Simulation summary

* ordered Sn0.1875Ge0.4375Si0.375 in R3m, neutral Si vacancy (V(Si)) (site 1 of 6), 48-atom supercell: r²SCAN mean outward shift of the defect site's first shell of neighbours -0.540 Å, largest shift of a host atom 1.846 Å
* 2H-WTe2 in P63/mmc, neutral W vacancy, 24-atom cell, Te-rich: rev-vdW-DF2 formation energy 2.2 eV